* AcMg2Cu in Cmcm, orthorhombic, (010) surface plane: r²SCAN work function φ 2.6 eV
* Sc5O6 in C2/m, monoclinic, (131) surface plane: r²SCAN work function φ 2.2 eV
* Ti3SnN2 in P63/mmc, hexagonal, (0001) surface plane: r²SCAN work function φ 4.9 eV
* La3Mg7In4 in C2/m, monoclinic, (100) surface plane: r2SCAN+rVV10 work function φ 3.1 eV
* Zr3TiN4 in R-3m, rhombohedral, (01-18) surface plane: r²SCAN work function φ 2.2 eV
* Ho2Ni2Cd3 in Cmmm, orthorhombic, (111) surface plane, no spin: r²SCAN work function φ 3.7 eV
* Sc2SbS in Pnma, orthorhombic, (013) surface plane: r2SCAN+rVV10 work function φ 3.9 eV
* Mg7In5 in Cmmm, orthorhombic, (041) surface plane: r²SCAN work function φ 3.7 eV